Calculated properties

Compound; Symmetry; Theory; Calculated band gap [eV]
CaSiS3; Pm-3m, No. 221; HSE06 hybrid DFT; 0.00